DFT results

compound; space group; case; theory; result
HfNb₂C₃ (130) surface; Immm, No. 71; -; r²SCAN; E_vac − EF 3.44 eV
PbSb₂O₆; P3̄1m, No. 162; neutral V(O), under oxygen-rich conditions; r²SCAN; formation energy 3.78 eV